[MS-B86bl] Pd2S3 in Pmmn, orthorhombic, isolated sheet, 1-layer slab: ionization energy = 4.8 eV
[r2SCAN+rVV10] PbO in P63mc, hexagonal, isolated sheet, 2L (remark: doubtful): ionization energy = 4.6 eV
[DFT (LDA)] Zr2Pt3Se10 in C2/m, monoclinic, isolated sheet, 2L: ionization energy = 5.5 eV
[BLYP] SrPbSe2 in P4/mmm, (110) surface, 15.4 Å film: ionization energy = 3.9 eV
[HSE03] (110)-oriented Al2Se3 surface in Imm2, orthorhombic, 18.1 Å slab: ionization energy = 6.7 eV
[hybrid DFT (HSE06)] (100)-oriented K2CdSbH surface in P21/m, monoclinic, 14.1 Å slab: ionization energy = 2.2 eV
[DFT (r2SCAN)] Mn2NiO8, Tc_Mn defect in a sheet, 1 out of 6: ionization energy = 8.2 eV
[PBEsol+D3(BJ)] (110)-oriented CdZnSSe surface in Pmn21, orthorhombic, 14.0 Å slab: ionization energy = 5.8 eV
[HLE17] (100)-oriented In2TiO3 surface in Pnma, orthorhombic, 17.9 Å slab: ionization energy = 5.3 eV
[optB88-vdW] (110)-oriented Pb2SSe surface in I41/amd, tetragonal, 4.2 Å slab: ionization energy = 4.8 eV
[DFT (r2SCAN)] SrRh2O6 in P-31m, (11-20) surface, 10.4 Å film: ionization energy = 5.8 eV
[DFT-PBEsol] (001)-oriented AgSbS2 surface in P2/c, monoclinic, 10.8 Å slab: ionization energy = 5.3 eV